Relaxed structures from a DFT study of C on O's site next to Si on Hf's site in HfO2 (Pca21); on the O site with 4 Hf at a mean 2.18 Å

They can include metastable forms, forms that only their symmetry keeps from distorting, and reference structures, such as a clean host or a free molecule. Many lattices were held, and may come from another functional. Learned potentials proposed many of the starting structures, and made any amorphous part.

A supercell with the defect (1 C, 47 Hf, 95 O and 1 Si atoms, charge -1, net moment 1 μB), relaxed in HSE06:
144
Lattice="-5.2461 -10.0602 5.0588 -5.2461 5.0301 -10.1176 5.2461 -5.0301 -10.1176" pbc="T T T"
Si -0.189 -1.713 -17.39
O -1.408 -4.868 -16.422
O -1.564 0.243 -16.332
O -0.706 -2.272 -15.882
Hf -2.459 -6.237 -15.154
Hf -2.498 -1.135 -15.157
Hf 0.207 -3.962 -15.122
O -3.827 -5.184 -13.928
O -1.205 -4.871 -13.884
O -3.836 -0.173 -13.896
O -1.215 0.173 -13.886
O -4.533 -7.805 -13.417
O -1.904 -7.223 -13.375
O -4.537 -2.843 -13.367
O -1.917 -2.185 -13.378
O 0.693 -2.892 -13.349
Hf -5.439 -6.187 -12.657
Hf -0.184 -1.19 -12.657
Hf -2.836 -8.916 -12.632
Hf -0.176 -6.229 -12.609
Hf -2.796 -3.858 -12.638
Hf 2.451 -3.849 -12.645
Hf -2.792 1.188 -12.622
C -4.241 -10.503 -11.671
O -1.394 -9.861 -11.397
O -4.038 -5.22 -11.386
O 1.223 -5.217 -11.363
O -1.422 -4.862 -11.372
O 3.842 -4.869 -11.433
O -4.037 -0.18 -11.371
O -1.414 0.177 -11.376
O -5.968 -7.185 -10.861
O -3.356 -7.934 -10.833
O -0.712 -7.207 -10.815
O -3.335 -2.854 -10.839
O 1.91 -2.856 -10.843
O -5.95 -2.153 -10.823
O -0.719 -2.182 -10.841
O -3.338 2.168 -10.788
Hf -2.471 -11.252 -10.198
Hf -5.144 -8.939 -10.221
Hf 0.196 -8.884 -10.104
Hf -2.472 -6.234 -10.111
Hf 2.863 -6.122 -10.061
Hf -5.078 -3.855 -10.117
Hf 0.17 -3.866 -10.111
Hf -2.453 -1.169 -10.104
Hf -5.081 1.181 -10.107
O -3.861 -10.27 -8.953
O 3.871 -4.623 -8.956
O -1.215 -9.876 -8.873
O -3.841 -5.218 -8.86
O -6.457 -4.845 -8.865
O -1.236 -4.842 -8.853
O -1.202 0.179 -8.862
O 1.371 -5.257 -8.828
O -3.838 -0.143 -8.844
O -6.473 0.229 -8.833
O -1.925 -12.229 -8.298
O -4.537 -7.896 -8.327
O 0.774 -7.863 -8.294
O -7.177 -7.196 -8.315
O -1.903 -7.217 -8.315
O 0.695 -2.868 -8.327
O -4.538 -2.848 -8.31
O -7.157 -2.165 -8.324
O -1.927 -2.166 -8.305
O 3.554 -7.059 -8.098
O -4.592 2.158 -8.143
Hf -0.193 -11.241 -7.588
Hf -2.822 -8.91 -7.641
Hf -5.417 -6.227 -7.602
Hf -0.185 -6.189 -7.582
Hf -8.056 -3.859 -7.596
Hf -2.803 -3.862 -7.584
Hf 2.467 -3.869 -7.593
Hf -5.432 -1.178 -7.578
Hf -0.162 -1.183 -7.602
Hf -2.765 1.175 -7.554
Hf 2.446 -8.881 -7.55
O -4.034 -10.252 -6.375
O -9.277 -5.218 -6.375
O 1.219 -10.211 -6.347
O -1.414 -9.864 -6.345
O -4.04 -5.228 -6.33
O 1.159 -5.2 -6.307
O -6.652 -4.827 -6.338
O -1.43 -4.845 -6.322
O -4.019 -0.251 -6.316
O -1.394 0.168 -6.342
O -8.588 -2.818 -5.855
O -0.709 -12.221 -5.78
O -3.322 -7.898 -5.801
O 1.916 -7.871 -5.783
O -5.951 -7.215 -5.81
O -0.704 -7.194 -5.771
O -3.321 -2.88 -5.765
O 1.868 -2.815 -5.764
O -5.944 -2.181 -5.776
O -0.717 -2.172 -5.791
O -3.284 2.037 -5.684
Hf -2.441 -11.239 -5.066
Hf -5.067 -8.889 -5.083
Hf 0.172 -8.876 -5.065
Hf -7.685 -6.175 -5.063
Hf -2.454 -6.212 -5.055
Hf -5.065 -3.869 -5.052
Hf -2.438 -1.188 -5.062
Hf 0.173 -13.935 -5.012
Hf 0.166 -3.838 -5.045
O -8.952 -5.055 -3.94
O -3.845 -10.24 -3.833
O -1.215 -9.845 -3.814
O -3.804 -5.209 -3.788
O -6.393 -4.886 -3.809
O -1.205 -4.845 -3.785
O -3.833 -0.229 -3.773
O -1.214 0.185 -3.821
O -4.532 -7.879 -3.286
O -7.171 -7.216 -3.258
O -1.904 -2.181 -3.258
O -1.965 -12.148 -3.205
O -1.913 -7.195 -3.241
O -4.531 -2.871 -3.218
O 0.702 -2.866 -3.213
Hf -2.802 -8.887 -2.55
Hf -5.406 -6.201 -2.535
Hf -0.175 -6.201 -2.518
Hf -2.787 -3.84 -2.503
Hf -0.172 -1.16 -2.535
O -4.031 -10.229 -1.299
O -1.41 -9.834 -1.272
O -4.025 -5.207 -1.26
O -1.394 -4.827 -1.246
O -5.961 -7.221 -0.763
O -3.334 -7.87 -0.744
O -3.292 -2.844 -0.661
O -0.697 -2.156 -0.68
Hf -2.449 -11.228 -0.019
Hf -5.072 -8.886 -0.015
Hf -2.454 -6.201 0.009
O -3.846 -10.247 1.231
O -3.831 -5.209 1.269
O -4.54 -7.878 1.765
